DFT results

r²SCAN+D3(BJ) run on Hf2ZnC (R-3m), (11-20) surface, 9.7 Å film finished: electron work function = 3.29 eV
r²SCAN run on NiV2S4 (No. 12), (010) slab, 6.3 Å film finished: electron work function = 5.20 eV